Calculated properties

SOGGA11 run on L12 PtNi3, calcium atom occupying a nickel lattice site (Ca_{Ni}), 1 out of 24 finished: D(E) averaged from about 0.4 eV below to about 0.4 eV above EF = 1.566 states/eV per atom, spin polarization near EF = -45.53 %, largest local spin magnetic moment μ_spin = 0.761 μ_B
DFT (PBEsol) run on Zr4CoPd in P4/mcc, #124 finished: D(E) averaged from about 0.4 eV below to about 0.4 eV above EF = 1.131 states/eV per atom, Voigt–Reuss–Hill shear modulus = 24.36 GPa, VRH Young's modulus = 68.84 GPa, elastic constant C11 = 179.5 GPa, elastic constant C12 = 138.8 GPa, elastic constant C13 = 92.04 GPa
MS-PBEl run on ZrI2Cl in Ama2, #40, hafnium atom occupying a zirconium lattice site (Hf_{Zr}), 1 out of 8 finished: D(E) averaged from about 0.4 eV below to about 0.4 eV above EF = 0.451 states/eV per atom
r2SCAN meta-GGA run on Sc3ZrO in Pm-3m, #221, neutral oxygen vacancy (V_{O}), supercell of 35 atoms finished: D(E) averaged from about 0.4 eV below to about 0.4 eV above EF = 1.192 states/eV per atom
HSE06 hybrid DFT run on MgIrP in P21/c, #14 finished: D(E) averaged from about 0.4 eV below to about 0.4 eV above EF = 0.128 states/eV per atom
HSE06 hybrid DFT run on Ca2Rh3CuSb4 in C222 finished: D(E) averaged from about 0.4 eV below to about 0.4 eV above EF = 0.393 states/eV per atom
r2SCAN meta-GGA run on Ba2Zn3HgAl2Ge2 in C2 finished: D(E) averaged from about 0.4 eV below to about 0.4 eV above EF = 0.301 states/eV per atom, enthalpy of mixing ΔH_mix from the Imm2 end members BaZn2AlGe and BaHg2AlGe = -16.71 meV atom⁻¹
HSE06 hybrid DFT run on A15 V3Pt in Pm-3n, #223, cobalt atom occupying a vanadium lattice site (Co_{V}), 1 out of 24 finished: D(E) averaged from about 0.4 eV below to about 0.4 eV above EF = 0.749 states/eV per atom
optB86b-vdW run on cubic Laves phase YbAl2, neutral aluminum vacancy (V_{Al}), supercell of 24 atoms finished: D(E) averaged from about 0.4 eV below to about 0.4 eV above EF = 0.474 states/eV per atom
DFT (PBEsol) run on V7Ru in Im-3m, #229, manganese atom occupying a vanadium lattice site (Mn_{V}) (next to 8 V), 1 out of 28 finished: D(E) averaged from about 0.4 eV below to about 0.4 eV above EF = 1.183 states/eV per atom
BLYP run on SrCo2Ga2 in I4/mmm finished: D(E) averaged from about 0.4 eV below to about 0.4 eV above EF = 0.622 states/eV per atom
DFT-LDA run on AuCu3 in P63/mmc finished: D(E) averaged from about 0.4 eV below to about 0.4 eV above EF = 0.294 states/eV per atom
r2SCAN meta-GGA run on Ir3Rh3Pt2Al8 in Fmm2 finished: D(E) averaged from about 0.4 eV below to about 0.4 eV above EF = 0.257 states/eV per atom, enthalpy of mixing ΔH_mix from the Pmmm end members Rh3PtAl4 and Ir3PtAl4 = 1.162 meV atom⁻¹
DFT (PBEsol) run on Ti2IrGe2 in C2/m, Sb substituting for Ge (4-fold site), 1 in 12 finished: D(E) averaged from about 0.4 eV below to about 0.4 eV above EF = 0.665 states/eV per atom
SCAN+rVV10 run on TaVNi6 in Pmm2 finished: D(E) averaged from about 0.4 eV below to about 0.4 eV above EF = 0.719 states/eV per atom
r2SCAN+D3(BJ) run on HfNbSeTe3 in Pm, #6 finished: D(E) averaged from about 0.4 eV below to about 0.4 eV above EF = 0.474 states/eV per atom